Computed values

According to HSE06@PBE, the (11-20) CdZn3O4 surface (P3m1) (4.9 Å thin film) has an ionization potential of 7.27 eV. At the DFT-PBEsol level, Rb2NaAgTi2O6 (C2) shows a mean distance from Na to its 5 nearest neighbours of 2.345 Å and a mean distance from Ag to its 5 nearest neighbours of 2.378 Å.